Simulation summary

formula  space group  functional  remark  result
trigonal WSeS (tungsten sulfoselenide)  P-3m1  HSE06+SOC  -  intrinsic carrier concentration at 900 K 3.4e+16 per cm³
orthorhombic Bi2O2S (bismuth oxysulfide)  Pnnm  HSE06+SOC  -  intrinsic carrier concentration at 900 K 3.4e+16 per cm³
rhombohedral BiCuP2Se6  R-3  HSE06+SOC  -  intrinsic carrier concentration at 900 K 1.1e+16 per cm³
orthorhombic SrZnHf2N4 (strontium zinc hafnium nitride)  Cmcm  r²SCAN+SOC  The undoped crystal's own electrons and holes change the coefficient by 10 μV/K or more up to 10¹⁸ per cm³ at 900 K, and the second set's often at heavier doping and lower temperature too. Those values hang on the gap, and on giving electrons and holes the same relaxation time. r2SCAN usually makes a gap too narrow. HSE06 gives these bands a gap of 1.57 eV  intrinsic carrier concentration at 600 K 5.3e+15 per cm³; intrinsic carrier concentration at 900 K 2.9e+17 per cm³
orthorhombic ZrCoP (zirconium cobalt phosphide)  Pnma  r²SCAN+SOC  The undoped crystal's own electrons and holes change the coefficient by 10 μV/K or more up to 10²¹ per cm³ at 300 K, up to 10²¹ at 600 K and up to 10²¹ at 900 K, and the second set's often at heavier doping and lower temperature too. Those values, of which some even have their sign reversed, hang on the overlap, and on giving electrons and holes the same relaxation time. r2SCAN can close a real gap. HSE06 gives these bands no gap  intrinsic carrier concentration at room temperature 1.9e+20 per cm³; intrinsic carrier concentration at 600 K 4.1e+20 per cm³; intrinsic carrier concentration at 900 K 7.5e+20 per cm³
orthorhombic Al5Sb3Te3  Pmm2  HSE06+SOC  -  intrinsic carrier concentration at 900 K 1.3e+16 per cm³
cubic Li-Au-Tl compound Li2AuTl  F-43m  r²SCAN+SOC  The undoped crystal's own electrons and holes change the coefficient by 10 μV/K or more up to 10²¹ per cm³ at 300 K, up to 10²¹ at 600 K and up to 10²¹ at 900 K, and the second set's often at heavier doping and lower temperature too. Those values, of which some even have their sign reversed, hang on the overlap, and on giving electrons and holes the same relaxation time. r2SCAN can close a real gap. HSE06 gives these bands no gap  intrinsic carrier concentration at room temperature 9.9e+21 per cm³; intrinsic carrier concentration at 600 K 9.9e+21 per cm³; intrinsic carrier concentration at 900 K 9.9e+21 per cm³
monoclinic Cd2Zn2TeSe3  C2  r²SCAN+SOC  -  intrinsic carrier concentration at 600 K 1.4e+14 per cm³; intrinsic carrier concentration at 900 K 1.4e+16 per cm³
orthorhombic Ag2CdSnTe2Se2  Fmm2  HSE06+SOC  -  intrinsic carrier concentration at room temperature 2.3e+15 per cm³; intrinsic carrier concentration at 600 K 2.6e+17 per cm³; intrinsic carrier concentration at 900 K 1.9e+18 per cm³
covellite copper(II) sulfide  P63/mmc  HSE06+SOC  -  intrinsic carrier concentration at room temperature 6.9e+21 per cm³; intrinsic carrier concentration at 600 K 6.9e+21 per cm³; intrinsic carrier concentration at 900 K 6.9e+21 per cm³
low-temperature monoclinic barium bismuthate  P21/c  r²SCAN+SOC  The undoped crystal's own electrons and holes change the coefficient by 10 μV/K or more up to 10¹⁸ per cm³ at 300 K, up to 10²⁰ at 600 K and up to 10²⁰ at 900 K, and the second set's often at heavier doping and lower temperature too. Those values, of which some even have their sign reversed, hang on the gap, and on giving electrons and holes the same relaxation time. r2SCAN usually makes a gap too narrow. HSE06 gives these bands a gap of 0.60 eV  intrinsic carrier concentration at room temperature 3e+17 per cm³; intrinsic carrier concentration at 600 K 8e+18 per cm³; intrinsic carrier concentration at 900 K 3.1e+19 per cm³
GeSe  R-3m  HSE06+SOC  -  intrinsic carrier concentration at room temperature 3.1e+17 per cm³; intrinsic carrier concentration at 600 K 6.4e+18 per cm³; intrinsic carrier concentration at 900 K 2.2e+19 per cm³